{"formula": "Fe2O(O2)2 (110) surface", "sg": "I422, tetragonal", "xc": "r2SCAN+U", "γ_surf [J m⁻²]": 0.54}
{"formula": "Co2NiIr3 (11-20) surface", "sg": "P-62m, hexagonal", "xc": "DFT (r2SCAN)", "γ_surf [J m⁻²]": 2.43}
{"formula": "BiAl3Te3", "sg": "R-3m", "case": "(0001) surface", "xc": "r2SCAN+rVV10", "γ_surf [J m⁻²]": 0.13}
{"formula": "Mn3Pd", "sg": "Immm", "case": "(31-1) surface", "xc": "DFT (r2SCAN)", "γ_surf [J m⁻²]": 1.63}
{"formula": "BiPO4 (bismuth phosphate)", "sg": "Pnma, orthorhombic", "case": "(101) facet", "xc": "DFT (r2SCAN)", "γ_surf [J m⁻²]": 0.48}
{"formula": "C30H10O2N10S12", "sg": "P-1", "case": "(100) surface", "xc": "r2SCAN+rVV10", "γ_surf [J m⁻²]": 0.16}
{"formula": "MnTh2N4 (103) surface", "sg": "I4/mmm, tetragonal", "xc": "DFT (r2SCAN)", "γ_surf [J m⁻²]": 1.72}
{"formula": "ZnGa2S4 (zinc thiogallate)", "sg": "P-42m, tetragonal", "case": "(112) facet", "xc": "DFT (r2SCAN)", "γ_surf [J m⁻²]": 0.61}
{"formula": "beta-boron oxide (310) surface", "xc": "DFT (r2SCAN)", "γ_surf [J m⁻²]": 0.82, "expt.": "B2O3 (phase not stated): mean surface energy 0.096 J/m² (solid)"}
{"formula": "MnPdPt (010) surface", "sg": "Pmmm, orthorhombic", "xc": "DFT (r2SCAN)", "γ_surf [J m⁻²]": 1.92}
{"formula": "Fr2AgBiBr6 (110) surface", "sg": "Fm-3m, cubic", "xc": "DFT (r2SCAN)", "γ_surf [J m⁻²]": 0.18}
{"formula": "Sc6Ni8Ru8Si7 (100) surface", "sg": "Fm-3m, cubic", "case": "non-spin-polarized", "xc": "DFT (r2SCAN)", "γ_surf [J m⁻²]": 2.22}